Computed values

r²SCAN gives a vacancy of O next to interstitial H in monoclinic ZrO2 in P21/c (charge +1, on the O site with 3 Zr at 2.05 to 2.16 Å, atom: Zr with 6 O at 2.04 to 2.19 Å and 1 H at 2.18 Å, 2.1 Å from the defect) (remark: the H fills the vacancy) a net Bader charge on Zr in the ground state of 2.62 e and a shift in the QTAIM atomic charge of Zr from its value in the defect-free crystal of -0.04 e.
transition-state theory on ωB97M(2)//PBE0-D3(BJ) gives the gas-phase reaction Ru(iPr-amd)2(CO)2 + NH3 → Ru(NH2)(iPr-amd)(CO)2 + HiPr-amd (iPr-amd: N,N'-diisopropylacetamidinato) (remark: not checked against measurements; the saddle lies below the separated products; the barrier from the reactants' complex may be much higher) a log10(k′/s⁻¹), with k′ the pseudo-first-order rate constant at 100 Pa co-reactant and 200 °C of -5.5, a log10(k′/s⁻¹), with k′ the pseudo-first-order rate constant at 100 Pa co-reactant and 300 °C of -2.7 and a log10(k′/s⁻¹), with k′ the pseudo-first-order rate constant at 100 Pa co-reactant and 400 °C of -0.6.
CCSD(T)//ωB97X-D3(BJ) predicts that the gas-phase DI channel e⁻ + PHCl → 2e⁻ + PCl⁺ + H (remark: not checked against measurements) has a thermochemical threshold at 0 K of 12.20 eV.
r2SCAN+rVV10 predicts that free-standing wz-AlN(11-20) (bulk space group P6_3mc, thickness of 10 cation layers) (bare slab subjected to a biaxial strain of -2%) (remark: not checked against measurements) has an ECN of cation layer 1 from each surface, averaged over the two sides of 3.0, an ECN of cation layer 2 from each surface, averaged over the two sides of 4.0, an ECN of cation layer 3 from each surface, averaged over the two sides of 4.0, an ECN of cation layer 4 from each surface, averaged over the two sides of 4.0 and an ECN of cation layer 5 from each surface, averaged over the two sides of 4.0.
PBE0-D3(BJ) gives gaseous AlF3 a μ of 0.00 D, a HOMO energy level of -11.77 eV, a calculated ΔE_HOMO-LUMO of 10.08 eV, a zero-point energy of 20.3 kJ mol⁻¹ and a Sm° (T = 298 K) of 278 J/(mol K).
HSE06 predicts that a water interstitial (H2O or 2 OH) in amorphous In-Ga-Zn oxide of atomic ratio In:Ga:Zn = 10:1:1 (at a site beside a void where it rests at charge 0 as two hydroxyls, with O bonded to In at 2.18 Å, In at 2.29 Å, In at 2.45 Å, and O bonded to Zn at 2.07 Å, In at 2.29 Å, In at 2.44 Å) (remark: a learned potential made the glass; not checked against measurements, and a related check on crystals missed; one site in one model; includes a lasting rearrangement of the glass) has an energy of two hydroxyls relative to the intact molecule of -0.75 eV.
r²SCAN gives the F_O defect in a-In-Ga-Zn-O with a cation ratio of In:Ga:Zn = 2:2:1 (Q = +1, fluoride ion, CN = 2, F–Ga/F–In distances 1.94/2.17 Å) (remark: a learned potential made the glass) a highest local vibrational mode frequency of the defect (harmonic, frozen host) of 395 cm-1 and a Bader charge of that F of -0.79 e.
harmonic transition-state theory on r2SCAN+rVV10//rev-vdW-DF2 gives the bond-breaking step MoO2Br2* → MoOBr2* + O* on hydrogen-precovered molybdenum (110), 5.3 H nm⁻² (slab area 1.12 × 10⁻¹⁴ cm² per cell) (remark: the same calculation in rev-vdW-DF2 missed its lab check on clean surfaces' barriers; it may split as it lands; the barrier may be too high, as the path starts above the reactants' lowest state; may be too fast, as any rise to the separated fragments isn't counted) a log10 of the forward rate coefficient in s⁻¹ at 200 °C of 5.4, a log10 of the forward rate coefficient in s⁻¹ at 300 °C of 6.7 and a log10 of the forward rate coefficient in s⁻¹ at 400 °C of 7.6.
r2SCAN+rVV10 predicts that Ni-doped tetragonal (P42/nmc) HfO2 with Ni on 9.38% of cation sites and compensating vacancies on 4.69% of O sites (σ = 0, single SQS configuration, Hf29Ni3O61) (remark: the tetragonal cell is distorted, and is tetragonal only on average) has a ⟨Z*⟩ of Ni of 2.20 e, a ⟨Z*⟩ of Hf of 5.16 e and a ⟨Z*⟩ of O of -2.56 e.
ωB97X-D3(BJ) predicts that gaseous GeH(OMe)2⁻ (singlet, anion of: hydridodimethoxogermanium) has a charge on the Ge atom from Hirshfeld population analysis (HPA) of -0.03 e, a Hirshfeld charge of the lone H atom attached to the central Ge atom of -0.16 e, a Hirshfeld charge of the least positive methoxo (OCH₃) ligand of -0.41 e and a most positive Hirshfeld fragment charge of a methoxo (OCH₃) ligand of -0.40 e.
transition-state theory on r2SCAN+rVV10 gives the reaction Ru(dmbd)(CO)3 → Ru(dmbd)(CO)2* + CO* (Ru(dmbd)(CO)3 = tricarbonyl(2,3-dimethylbutadiene)ruthenium) at a full inhibitor layer of ethanol (bound by EtOH → C2H5O* + ½ H2; 5.7 per nm²) on pristine Ru(0001) (in-plane cell area 1.57 nm², pressure of the gas 10 Pa) (remark: not checked against measurements; from a constrained structure, not a true saddle; the inhibitors move aside, over an unknown barrier; the top may be a constrained point on the way into the layer; with estimated vibrations) an Arrhenius activation energy of the surface reaction starting from the adsorbed state at 250 °C of 1.19 eV, a log10 of the forward prefactor in s⁻¹ at 250 °C, with the adsorbed state as the initial state of 12.1, a log10[k(250 °C)/s⁻¹] for the adsorbed precursor state reacting of 0.7, a log10(k_rev/s⁻¹) at 250 °C of -6.8 and a log10 of the fraction of impinging molecules that react at 250 °C of -14.1.
r2SCAN on r2SCAN+rVV10 geometries predicts that a Ru atom (bonded to 10 C) of intact adsorbed RuCp2 on pristine RuAl(110) (at a coverage of 1.00/nm²) (remark: at best metastable, as a reacted form is lower) has a net Bader charge of the ruthenium atom in the ground state of 0.62 e.